{"compound": "Ag3SiTe4", "space_group": "No. 121", "method": "PBEsol", "elastic modulus C33 [GPa]": 62.14, "elastic modulus C44 [GPa]": 15.82, "Voigt-Reuss-Hill Poisson ratio ν_VRH": 0.403, "polycrystalline P-wave velocity [km s⁻¹]": 3.296, "polycrystalline transverse sound velocity [km s⁻¹]": 1.328, "Θ_D (elastic) [K]": 145.0}
{"compound": "Ti3Ta3GeSi2", "space_group": "P-62m", "method": "r2SCAN", "elastic modulus C33 [GPa]": 262.5, "elastic modulus C44 [GPa]": 115.5, "Voigt-Reuss-Hill Poisson ratio ν_VRH": 0.280, "polycrystalline P-wave velocity [km s⁻¹]": 5.747, "polycrystalline transverse sound velocity [km s⁻¹]": 3.175, "Θ_D (elastic) [K]": 419.2}
{"compound": "MgRh2Bi4", "space_group": "No. 166", "method": "PBEsol", "elastic modulus C33 [GPa]": 94.20, "elastic modulus C44 [GPa]": 37.73, "Voigt-Reuss-Hill Poisson ratio ν_VRH": 0.366, "polycrystalline P-wave velocity [km s⁻¹]": 3.209, "polycrystalline transverse sound velocity [km s⁻¹]": 1.475, "Θ_D (elastic) [K]": 171.7}
{"compound": "Ta5CN4", "space_group": "No. 187", "method": "HISS", "elastic modulus C33 [GPa]": 957.3, "elastic modulus C44 [GPa]": 244.4, "Voigt-Reuss-Hill Poisson ratio ν_VRH": 0.204}
{"compound": "TiTaN", "space_group": "No. 156", "method": "PBEsol", "elastic modulus C33 [GPa]": 462.4, "elastic modulus C44 [GPa]": 119.1, "Voigt-Reuss-Hill Poisson ratio ν_VRH": 0.274}
{"compound": "Ta2Nb5", "space_group": "No. 139", "method": "PBEsol", "elastic modulus C33 [GPa]": 273.3, "elastic modulus C44 [GPa]": 23.41, "Voigt-Reuss-Hill Poisson ratio ν_VRH": 0.408, "polycrystalline P-wave velocity [km s⁻¹]": 4.623, "polycrystalline transverse sound velocity [km s⁻¹]": 1.822, "Θ_D (elastic) [K]": 236.5}
{"compound": "Ta4AlSi", "space_group": "No. 97", "method": "PBEsol", "elastic modulus C33 [GPa]": 368.5, "elastic modulus C44 [GPa]": 146.7, "Voigt-Reuss-Hill Poisson ratio ν_VRH": 0.257, "polycrystalline P-wave velocity [km s⁻¹]": 5.283, "polycrystalline transverse sound velocity [km s⁻¹]": 3.021, "Θ_D (elastic) [K]": 394.2}
{"compound": "Cd4SnS5", "space_group": "I4/mmm", "method": "PBEsol", "elastic modulus C33 [GPa]": 141.2, "elastic modulus C44 [GPa]": 29.59, "Voigt-Reuss-Hill Poisson ratio ν_VRH": 0.311, "polycrystalline P-wave velocity [km s⁻¹]": 4.518, "polycrystalline transverse sound velocity [km s⁻¹]": 2.366, "Θ_D (elastic) [K]": 288.4}
{"compound": "ScPd7Ga2", "space_group": "No. 139", "method": "PBEsol", "elastic modulus C33 [GPa]": 200.1, "elastic modulus C44 [GPa]": 57.58, "Voigt-Reuss-Hill Poisson ratio ν_VRH": 0.355, "polycrystalline P-wave velocity [km s⁻¹]": 4.811, "polycrystalline transverse sound velocity [km s⁻¹]": 2.281, "Θ_D (elastic) [K]": 304.8}
{"compound": "Hf2NbB6", "space_group": "No. 191", "method": "r2SCAN", "elastic modulus C33 [GPa]": 439.2, "elastic modulus C44 [GPa]": 253.2, "Voigt-Reuss-Hill Poisson ratio ν_VRH": 0.167, "polycrystalline P-wave velocity [km s⁻¹]": 7.694, "polycrystalline transverse sound velocity [km s⁻¹]": 4.864, "Θ_D (elastic) [K]": 748.9}
{"compound": "PtNi2Cu5", "space_group": "No. 139", "method": "r2SCAN", "elastic modulus C33 [GPa]": 228.1, "elastic modulus C44 [GPa]": 105.6, "Voigt-Reuss-Hill Poisson ratio ν_VRH": 0.350, "polycrystalline P-wave velocity [km s⁻¹]": 4.979, "polycrystalline transverse sound velocity [km s⁻¹]": 2.392, "Θ_D (elastic) [K]": 352.6}
{"compound": "MgLa2NbO6", "space_group": "R-3", "method": "PBEsol", "elastic modulus C33 [GPa]": 233.5, "elastic modulus C44 [GPa]": 32.49, "Voigt-Reuss-Hill Poisson ratio ν_VRH": 0.357, "polycrystalline P-wave velocity [km s⁻¹]": 5.868, "polycrystalline transverse sound velocity [km s⁻¹]": 2.769, "Θ_D (elastic) [K]": 399.7}
{"compound": "Ti4NiCu", "space_group": "No. 123", "method": "r2SCAN", "elastic modulus C33 [GPa]": 172.9, "elastic modulus C44 [GPa]": 83.51, "Voigt-Reuss-Hill Poisson ratio ν_VRH": 0.312, "polycrystalline P-wave velocity [km s⁻¹]": 6.179, "polycrystalline transverse sound velocity [km s⁻¹]": 3.228, "Θ_D (elastic) [K]": 437.7}
{"compound": "Ta5Cu4Ge4", "space_group": "No. 87", "method": "PBEsol", "elastic modulus C33 [GPa]": 288.7, "elastic modulus C44 [GPa]": 118.7, "Voigt-Reuss-Hill Poisson ratio ν_VRH": 0.297, "polycrystalline P-wave velocity [km s⁻¹]": 5.032, "polycrystalline transverse sound velocity [km s⁻¹]": 2.702, "Θ_D (elastic) [K]": 367.3}
{"compound": "LiSrZnF6", "space_group": "P312", "method": "PBEsol", "elastic modulus C33 [GPa]": 84.18, "elastic modulus C44 [GPa]": 35.08, "Voigt-Reuss-Hill Poisson ratio ν_VRH": 0.335, "polycrystalline P-wave velocity [km s⁻¹]": 4.733, "polycrystalline transverse sound velocity [km s⁻¹]": 2.357, "Θ_D (elastic) [K]": 332.5}
{"compound": "Ba3Ca3As2P4", "space_group": "No. 189", "method": "PBEsol", "elastic modulus C33 [GPa]": 83.90, "elastic modulus C44 [GPa]": 29.41, "Voigt-Reuss-Hill Poisson ratio ν_VRH": 0.275}
{"compound": "HfZr2Ga2", "space_group": "No. 127", "method": "PBEsol", "elastic modulus C33 [GPa]": 171.2, "elastic modulus C44 [GPa]": 97.90, "Voigt-Reuss-Hill Poisson ratio ν_VRH": 0.247, "polycrystalline P-wave velocity [km s⁻¹]": 5.117, "polycrystalline transverse sound velocity [km s⁻¹]": 2.967, "Θ_D (elastic) [K]": 366.5}
{"compound": "NiCuTe", "space_group": "P4/nmm", "method": "PBEsol", "elastic modulus C33 [GPa]": 197.3, "elastic modulus C44 [GPa]": 40.33, "Voigt-Reuss-Hill Poisson ratio ν_VRH": 0.349, "polycrystalline P-wave velocity [km s⁻¹]": 4.311, "polycrystalline transverse sound velocity [km s⁻¹]": 2.075, "Θ_D (elastic) [K]": 278.6}
{"compound": "Pt4NiCu4", "space_group": "No. 139", "method": "PBEsol", "elastic modulus C33 [GPa]": 260.3, "elastic modulus C44 [GPa]": 99.63, "Voigt-Reuss-Hill Poisson ratio ν_VRH": 0.366, "polycrystalline P-wave velocity [km s⁻¹]": 4.496, "polycrystalline transverse sound velocity [km s⁻¹]": 2.065, "Θ_D (elastic) [K]": 294.3}
{"compound": "Ru2Te3", "space_group": "No. 148", "method": "PBEsol", "elastic modulus C33 [GPa]": 120.9, "elastic modulus C44 [GPa]": 34.74, "Voigt-Reuss-Hill Poisson ratio ν_VRH": 0.405, "polycrystalline P-wave velocity [km s⁻¹]": 3.481, "polycrystalline transverse sound velocity [km s⁻¹]": 1.392, "Θ_D (elastic) [K]": 167.9}
{"compound": "SrPd2P4", "space_group": "No. 139", "method": "vdW-DF-C09", "elastic modulus C33 [GPa]": 143.4, "elastic modulus C44 [GPa]": 22.97, "Voigt-Reuss-Hill Poisson ratio ν_VRH": 0.362, "polycrystalline P-wave velocity [km s⁻¹]": 5.225, "polycrystalline transverse sound velocity [km s⁻¹]": 2.428, "Θ_D (elastic) [K]": 302.9}
{"compound": "Mg5Zr4", "space_group": "I4/mmm", "method": "r2SCAN", "elastic modulus C33 [GPa]": 78.89, "elastic modulus C44 [GPa]": 60.56, "Voigt-Reuss-Hill Poisson ratio ν_VRH": 0.260, "polycrystalline P-wave velocity [km s⁻¹]": 5.228, "polycrystalline transverse sound velocity [km s⁻¹]": 2.978, "Θ_D (elastic) [K]": 347.7}
{"compound": "HfZrSn", "space_group": "No. 189", "method": "PBEsol", "elastic modulus C33 [GPa]": 148.9, "elastic modulus C44 [GPa]": 70.63, "Voigt-Reuss-Hill Poisson ratio ν_VRH": 0.298, "polycrystalline P-wave velocity [km s⁻¹]": 4.474, "polycrystalline transverse sound velocity [km s⁻¹]": 2.401, "Θ_D (elastic) [K]": 285.0}
{"compound": "Cu8In", "space_group": "I4/mmm", "method": "PBEsol", "elastic modulus C33 [GPa]": 185.5, "elastic modulus C44 [GPa]": 76.72, "Voigt-Reuss-Hill Poisson ratio ν_VRH": 0.355, "polycrystalline P-wave velocity [km s⁻¹]": 4.791, "polycrystalline transverse sound velocity [km s⁻¹]": 2.273, "Θ_D (elastic) [K]": 329.4}